compound & symmetry & functional & energy of mixing from Zn3S2Te and Cd3S2Te in the Imm2 structure [meV/atom] \\
\hline
triclinic ZnCd$_5$S$_4$Te$_2$ & #1 & DFT-r2SCAN & 7.572 \\
monoclinic Zn$_5$CdS$_4$Te$_2$ & #8 & DFT-HSE06 & 12.78 \\